Compound & Case & Functional & Remark & Highest harmonic wavenumber of the defect's atoms, with the host held [cm-1] & Bader charge of that F [e] \\
\hline
fluorine incorporated in place of oxygen in a low-density amorphous InGaZnO$_{4}$ network (mass density 4.75 g/cm³) & charge -1, as a fluoride ion, with two electrons trapped near it, with F bonded to Ga at 1.86 Å, Zn at 2.14 Å & r2SCAN & a learned potential made the glass & 439 & -0.79 \\
fluorine incorporated in place of oxygen in an amorphous oxide of In, Ga and Zn in the atomic ratio 5:1:6 & charge -1, as a fluoride ion, with two electrons trapped near it, with F bonded to Zn at 1.99 Å, Zn at 2.04 Å, Zn at 2.11 Å, Zn at 2.41 Å & r2SCAN & a learned potential made the glass; in a larger cell the conduction band may take its electrons & 373 & -0.80 \\